DFT results

monoclinic GaAlB2P4 (space group Pm), (100) biaxial strain, ε = -2.4% by LDA → calculated band-gap energy 0.00 eV